Formula  Space group  Functional  Electron velocity at the Fermi level [10⁵ m/s]
HoPdSc  Pnma, orthorhombic  DFT (r2SCAN)  2.18
Ni16Si7Ti6  Fm-3m, cubic  DFT (r2SCAN)  1.67